First-principles data

La2Nb12W3O37 (C2/m), (001) surface; r²SCAN; work function Φ 2.95 eV
Cs2BrCl5 (P21/m); r²SCAN; bulk modulus B 11 GPa
LiGaGe2N4 (I-4); HSE06; computed energy gap 3.84 eV
Mg2PbN (P63/mmc); G0W0@r2SCAN; G0W0 electron lifetime at 2 eV 8.0 fs; single-shot GW inelastic MFP of excited electrons at 2 eV 11.7 nm; single-shot GW inelastic MFP of excited electrons at 5 eV 2.0 nm; hot-hole lifetime at 2 eV (G0W0) 5.8 fs; inelastic mean free path (IMFP) of 2 eV holes from G₀W₀ 2.9 nm
BeAl3As3Te (Pmn21), (110)-oriented surface; r²SCAN; γ_surf 0.59 J/m^2
Pt2CuSn2 (P-3m1); r2SCAN+rVV10; computed energy gap 0.00 eV
Sn3As2 (R-3m); vdW-DF3-opt2; ΔEf -0.09 eV/atom
Fe17O25 (C2/m); r2SCAN+U; density 4.32 g cm⁻³; formation energy ΔEcp relative to the most competing phases 60 meV atom⁻¹